Computed values

formula, space group, expt., method, bulk modulus K [GPa]
GaHf2GeTe2, No. 194, -, r2SCAN+rVV10, 61
BaTmCuS3, No. 62, -, r²SCAN, 57
PbMg(BO3)2, R-3, -, r²SCAN, 137
ErNi4B, No. 191, -, r²SCAN, 180
Bi2In4S9, No. 11, -, r2SCAN+rVV10, 38
Ga2Al2GeSb2Te, No. 18, -, r2SCAN+rVV10, 56
RaMgSi, P4/nmm, -, r²SCAN, 32
Sr4Cd2As2Se3, No. 164, -, r2SCAN+rVV10, 50
Sr7PtSn8O24, P4mm, -, r²SCAN, 155
CsTi4Ru10Al4Sb2, No. 139, -, r²SCAN, 88
Mg2Hf2C, No. 164, -, r²SCAN, 85
TbRu2P, No. 62, -, r²SCAN, 181
LiTiO2F, C2/m, -, r2SCAN+rVV10, 93
Tl4Hf5O12, No. 147, -, r2SCAN+rVV10, 83
GdVAs30Te16Se32, No. 8, -, r2SCAN+rVV10, 27
full-Heusler Co2HfSn, -, -, r²SCAN, 171
SrZr4Tc3Bi, No. 129, -, r²SCAN, 86
Li8ThTe6, R-3, -, r2SCAN+rVV10, 30
Zn2GeSiAs4, I-4, -, r²SCAN, 73
SiO2, No. 148, "SiO2 (amorphous, fused silica): bulk modulus = 38 GPa", r²SCAN, 21
TlReO4, No. 88, TlReO4 (phase not stated): bulk modulus = 26 GPa, r²SCAN, 26
Na4P2Se6, No. 2, -, r2SCAN+rVV10, 14
CrGeO5, Pc, -, r2SCAN+rVV10, 84
AgBiOS, No. 129, -, r²SCAN, 86